Calculated properties

r2SCAN+rVV10 shifted to the HSE06 gap predicts that C24H20Cl2CuN4O4 in P-1 has a refractive index in the long-wavelength limit of 1.91, an ε∞ of 3.66, a 589 nm refractive index of 1.99, a long-wavelength refractive-index anisotropy of 0.566, a Δn at 589 nm of 0.662 and a νd of 14.
r2SCAN+U shifted to the HSE06 gap gives Cu3V2F12·12H2O in No. 2 a refractive index in the long-wavelength limit of 1.49, an ε∞ of 2.22, a 589 nm refractive index of 1.50, a long-wavelength refractive-index anisotropy of 0.025, a Δn at 589 nm of 0.026 and a νd of 49.
r2SCAN+rVV10 shifted to the HSE06 gap gives InSbSe in No. 6 a refractive index in the long-wavelength limit of 2.92, an ε∞ of 8.52, a 589 nm refractive index of 3.42, a long-wavelength refractive-index anisotropy of 0.199, a Δn at 589 nm of 0.397 and a direct absorption edge (α = 1 μm⁻¹) of 1.79 eV.
r2SCAN+rVV10 shifted to the HSE06 gap gives the silver scandium iodide AgScI4 in No. 10 a refractive index in the long-wavelength limit of 2.30, an ε∞ of 5.28, a 589 nm refractive index of 2.50, a long-wavelength refractive-index anisotropy of 0.107, a Δn at 589 nm of 0.203 and a direct absorption edge (α = 1 μm⁻¹) of 2.61 eV.
r2SCAN shifted to the HSE06 gap gives Ba2CmO4 in No. 55 a refractive index in the long-wavelength limit of 2.10, an ε∞ of 4.39, a 589 nm refractive index of 2.08, a long-wavelength refractive-index anisotropy of 0.170, a Δn at 589 nm of 0.525 and a direct absorption edge (α = 1 μm⁻¹) of 1.89 eV.
r2SCAN shifted to the HSE06 gap gives the magnesium manganese scandium sulfide Mg2MnSc2S6 in No. 12 a refractive index in the long-wavelength limit of 2.43, an ε∞ of 5.90, a 589 nm refractive index of 2.57, a long-wavelength refractive-index anisotropy of 0.089, a Δn at 589 nm of 0.139 and a direct absorption edge (α = 1 μm⁻¹) of 2.64 eV.
r2SCAN shifted to the HSE06 gap+SOC predicts that LaHAt2 in No. 194 has a refractive index in the long-wavelength limit of 2.43, an ε∞ of 5.91, a 589 nm refractive index of 2.62, a long-wavelength refractive-index anisotropy of 0.014, a Δn at 589 nm of 0.012 and a νd of 9.3.
r2SCAN+rVV10 shifted to the HSE06 gap gives the rubidium potassium gold antimonide Rb3K2AuSb2 in No. 166 a refractive index in the long-wavelength limit of 2.57, an ε∞ of 6.59, a 589 nm refractive index of 3.44, a long-wavelength refractive-index anisotropy of 0.611, a Δn at 589 nm of 1.498 and a direct absorption edge (α = 1 μm⁻¹) of 2.06 eV.
r2SCAN shifted to the HSE06 gap predicts that PmCuOS in P4/nmm has a refractive index in the long-wavelength limit of 2.48, an ε∞ of 6.17, a 589 nm refractive index of 2.62, a long-wavelength refractive-index anisotropy of 0.114, a Δn at 589 nm of 0.149 and a νd of 14.
r2SCAN+rVV10 shifted to the HSE06 gap predicts that HgS in Pmmn has a refractive index in the long-wavelength limit of 2.95, an ε∞ of 8.71, a 589 nm refractive index of 3.14, a long-wavelength refractive-index anisotropy of 0.351, a Δn at 589 nm of 0.201 and a direct absorption edge (α = 1 μm⁻¹) of 0.93 eV. Measurements on HgS (cinnabar, P3121) find a refractive index of 2.854 (at 589 nm) and a size of the birefringence of 0.359 (at 589 nm). Measurements on HgS (β, cubic, F-43m) find an electronic permittivity of 11.3.
r2SCAN shifted to the HSE06 gap gives fluornatrocoulsellite (Na3CaMg3AlF14) a refractive index in the long-wavelength limit of 1.37, an ε∞ of 1.87, a 589 nm refractive index of 1.37, a long-wavelength refractive-index anisotropy of 0.007, a Δn at 589 nm of 0.007 and a νd of 120.
r2SCAN+rVV10 shifted to the HSE06 gap predicts that K4BeP2 in R-3m has a refractive index in the long-wavelength limit of 2.12, an ε∞ of 4.49, a 589 nm refractive index of 2.37, a long-wavelength refractive-index anisotropy of 0.300, a Δn at 589 nm of 0.483 and a direct absorption edge (α = 1 μm⁻¹) of 2.62 eV.